At the MACE-MPA-0 (machine-learned potential) level, LaY<sub>2</sub>Fe<sub>2</sub>Ni<sub>7</sub> intermetallic in C2 shows a G<sub>VRH</sub> of 49.71 GPa, a Young's modulus (Voigt–Reuss–Hill average) of 130.1 GPa, a highest phonon frequency at q = 0 for the cell used in the calculation of 248.0 cm⁻¹, a mixing energy relative to LaY<sub>2</sub>Ni<sub>9</sub> and LaY<sub>2</sub>Fe<sub>9</sub> in the R-3m structure of 21.31 meV atom⁻¹, a VRH Poisson's ratio of 0.309 and a speed of sound (longitudinal, polycrystalline) of 4.834 km s⁻¹.